DFT results

| crystal | functional | result |
|---|---|---|
| Te impurity in 3-µm-thick silicon with a doping concentration of 5 × 10¹⁴ cm⁻³ | PBE plus HSE06's difference at one k-point, with HSE06 band edges | E_CBM − E(last level) 0.210 eV |
| 15 micron thick silicon with a doping level of 1E14/cm³ and containing Te-Ga centers | VASP (PBE, full mesh) | E_CBM − E(last level) 0.276 eV; log10 of the dark current density -19.4 A/cm² |
| 15 micron thick silicon with a doping level of 1E14/cm³ and containing Te-Al centers | VASP (PBE, full mesh) | E_CBM − E(last level) 0.288 eV; log10 of the dark current density -19.1 A/cm² |